{"compound": "SrHf₃N₄", "space_group": "P6₃/mmc", "system": "phosphorus dopant on a nitrogen site (6-fold site), 1 in 24", "method": "r²SCAN", "substitution energy [eV]": 2.9}
{"compound": "ScPtGa", "space_group": "P6̄m2", "system": "niobium dopant on a scandium site, 1 in 12", "method": "MACE-MPA-0 (machine-learned potential)", "substitution energy [eV]": 1.1}